{"compound": "Br atom loss from gaseous SnH2Br to form SnH2", "method": "PBE0-D3(BJ)//ωB97X-D3(BJ)", "remark": "not checked against measurements", "bond dissociation energy at 0 K [eV]": 2.43}
{"compound": "the gas-phase dissociation MeCH=NH → CH3CNH + H", "system": "parent molecule: ethanimine", "method": "B2GP-PLYP-D3(BJ)//ωB97X-D3(BJ)", "remark": "not checked against measurements", "bond dissociation energy at 0 K [eV]": 3.95}